DFT results

| Formula | Space group | Case | Theory | ΔHf [eV per atom] | experiment |
|---|---|---|---|---|---|
| Ni4SiSe2 | P21/m | - | r²SCAN+rVV10 | -0.4 | - |
| cubic perovskite RbPdF₃ | - | - | HSE06 | -2.0 | - |
| CrVTeBr₃ | Ima2 | - | r²SCAN+U+rVV10 | -0.9 | - |
| Co₄H | I4/mmm | - | r2SCAN | 0.1 | - |
| K₂HgGeS₄ | I4̄2m | - | HSEsol | -0.8 | - |
| Cs₂Zn₃SnP₄ | P4₂/mcm | - | PBE | -0.3 | - |
| YCrO3 | Pnma | - | PBE+U | -3.1 | - |
| Hg₂IBr₃ | R3̄ | - | r²SCAN+rVV10 | -0.4 | - |
| LuPtIn | F-43m | - | r2SCAN | -1.0 | - |
| MgSe | P4₂/mnm | - | r2SCAN | -1.4 | MgSe (phase not stated): formation enthalpy -65.2 kcal/mol (298 K) |
| TlRhSn₂S₆ | P3̄1m | - | r²SCAN+rVV10 | -0.6 | - |
| AuVF₇ | Cm | - | r²SCAN+U | -2.2 | - |
| Li₂NiMnO₄ | P2/c | - | r²SCAN+U | -1.9 | - |
| NiCr2S2Cl4 | C2/m | - | r²SCAN+rVV10 | -1.2 | - |
| CsCdNbS₄ | I4̄ | - | r2SCAN | -1.1 | - |
| CaO₂ | Cmce | non-spin-polarized | r2SCAN | -2.1 | CaO2 (tetragonal, I4/mmm): formation enthalpy -659 kJ/mol |